Simulation summary

| Crystal | Case | Functional | Remark | Zn-C bond distance [Å] | Distance from Zn to the nearest surface O atom [Å] | Maximum bond length r_max(Zn–O_surf) [Å] | Vertical distance above the highest heavy atom of the adsorbate-free surface [Å] |
|---|---|---|---|---|---|---|---|
| hydroxylated ZnO(10-10) surface of wurtzite with 3.0 terminal OH, 3.0 bridging OH and 3.0 H2O molecules per nm² | Zn atom (in C2H5Zn; bonded to C, and to 2 O of the surface) of the adsorbed product of the step O-H* + ZnEt2 → O-ZnEt* + C2H6, adsorbate coverage of 0.75 per nm² | r2SCAN+rVV10 | the product may have lower forms | 1.94 | 1.92 | 2.02 | 0.2 |